First-principles data

At the SevenNet-l3i5 (machine-learned potential) level, AlGa5YN7 [R3m, no. 160] shows an average volume per atom of 10.2 Å3/atom. According to r2SCAN, B6As5Sb [Pm, no. 6] has an average volume per atom of 14.4 Å3/atom. At the PBEsol level, InZnBa [P-6m2, no. 187] shows an average volume per atom of 29.4 Å3/atom. According to HSE06+D3, YLiBr4 [P2/m, no. 10] (-1% [010] uniaxial strain) has an average volume per atom of 30.3 Å3/atom. According to r2SCAN, Rh3HfZr2 [Immm, no. 71] has an average volume per atom of 17.9 Å3/atom. At the PBEsol level, In3BN4 [P-6m2, no. 187] shows an average volume per atom of 13.3 Å3/atom. According to MACE-MPA-0+D3(BJ) (machine-learned potential), MgSnN2O8 [C2/m] has an average volume per atom of 10.6 Å3/atom. At the r2SCAN level, MgPb3S4 [P4/mmm, no. 123] shows an average volume per atom of 24.8 Å3/atom. At the PBEsol level, CoGaF6 [R-3, no. 148] (at p = 7.5 GPa) shows an average volume per atom of 10.4 Å3/atom. At the LDA level, Ca4Ag4Bi3Sb [I4mm] shows an average volume per atom of 24.5 Å3/atom. At the PET-OMat-S (machine-learned potential) level, W5Nb3 [Im-3m, no. 229] (under biaxial strain of -3.6% in the (001) plane) shows an average volume per atom of 16.2 Å3/atom. According to SevenNet-l3i5 (machine-learned potential), Cu6Ni [C2/m, no. 12] (+1.5% [010] uniaxial strain) has an average volume per atom of 11.7 Å3/atom.